Calculated properties

- cubic VFeNiAl [F-43m]: r2SCAN average Bader charge of V 1.00 e, average Bader charge of Fe -1.38 e, average Bader charge of Ni -1.40 e, average Bader charge of Al 1.78 e
- tetragonal Sr2Pt4InGe3 [P-4m2]: r2SCAN average Bader charge of Sr 1.44 e, average Bader charge of Pt -1.07 e, average Bader charge of In 0.60 e, average Bader charge of Ge 0.27 e
- Cs3PaU2As6 [C2/m]: r2SCAN+rVV10 average Bader charge of Cs 0.73 e, average Bader charge of Pa 1.90 e, average Bader charge of U 1.75 e, average Bader charge of As -1.26 e
- monoclinic CdRhF5 [C2/c]: r2SCAN average Bader charge of Cd 1.58 e, average Bader charge of Rh 1.72 e, average Bader charge of F -0.66 e
- C4H6CuN8 [P21/c]: r2SCAN+rVV10 average Bader charge of Cu 1.18 e, average Bader charge of C 1.78 e, average Bader charge of N -1.37 e, average Bader charge of H 0.44 e
- orthorhombic CHAgO2 [Pccn]: r2SCAN+rVV10 average Bader charge of Ag 0.69 e, average Bader charge of H 0.09 e, average Bader charge of C 1.69 e, average Bader charge of O -1.23 e
- orthorhombic MgMnHfSe4 [Imma]: r2SCAN average Bader charge of Mg 1.65 e, average Bader charge of Mn 1.21 e, average Bader charge of Hf 2.15 e, average Bader charge of Se -1.25 e
- Na3Cd2Cl7 [Cmc21]: r2SCAN average Bader charge of Na 0.89 e, average Bader charge of Cd 1.23 e, average Bader charge of Cl -0.73 e
- Li2Pt3S4 [P21/c]: r2SCAN average Bader charge of Li 0.89 e, average Bader charge of Pt 0.13 e, average Bader charge of S -0.55 e
- triclinic Ni7(PO4)6 [P-1]: r2SCAN+U average Bader charge of Ni 1.50 e, average Bader charge of P 3.88 e, average Bader charge of O -1.41 e
- hexagonal La2B3Cl [P-6m2]: r2SCAN average Bader charge of La 1.39 e, average Bader charge of B -0.63 e, average Bader charge of Cl -0.90 e
- Y2RhAgAl4 [Amm2]: r2SCAN average Bader charge of Y 1.62 e, average Bader charge of Rh -3.47 e, average Bader charge of Ag -2.55 e, average Bader charge of Al 0.70 e